Q: What does r²SCAN+U give for orthorhombic LiAlCr2V2O8 [Cmc21] (remark: the magnetic order is undecided)?
A: The maximum local magnetic moment is 2.36 Bohr magnetons, the magnetic polarization J is 0.51 T and the energy gain of the FM state over the most stable alternative spin configuration is -33 meV per magnetic atom.

Task: estimate the HSE06 result for monoclinic Pb3ZrO8 [C2/c].
Answer: calculated min. direct gap 1.78 eV, calculated electronic band gap E_g with SOC included 1.79 eV, calculated density 8.80 g/cm3 and signed distance to the hull of all other phases (positive above) 25 meV/atom

Task: estimate the r²SCAN+rVV10 result for triclinic Sb4(AsN2)(N3)11 [P1].
Answer: E_form 0.59 eV atom⁻¹

Q: What does r2SCAN give for CaY2Rh2GeSi2 [Cmcm]?
A: The V/N is 19.6 Å³/atom.

Task: estimate the HSE06 result for triclinic (AsH3)(H2S)3(As4S4)4 [P1].
Answer: calculated band-gap energy 2.50 eV

Q: What does HSE06 give for trigonal Ba3Ta2VO9 [P-3m1]?
A: The calculated min. direct gap is 2.03 eV and the calculated electronic band gap E_g with SOC included is 1.77 eV.

Q: What does r2SCAN give for Ti5C3O2 [C2/m]?
A: The net magnetic moment μ is 0.00 μB/atom.

Q: What does PBEsol give for monoclinic Ag2Mg2AlV3O12 [Cc]?
A: The E_form is -2.24 eV atom⁻¹.

Q: What does r²SCAN+rVV10 give for triclinic Cs6NaPb5Br18 [P-1]?
A: The V/N is 38.2 Å³/atom.

Task: estimate the r2SCAN result for orthorhombic BaCu2VO5 [P212121].
Answer: modulus of rigidity 21 GPa and tensile modulus 57 GPa

Task: estimate the r²SCAN+rVV10 result for monoclinic In3AsTe3 [Cm].
Answer: net magnetic moment μ 0.00 μB/atom

Task: estimate the PBEsol result for a (010)-oriented orthorhombic Ba3NTe surface [Cmcm].
Answer: specific surface energy 0.16 J m-2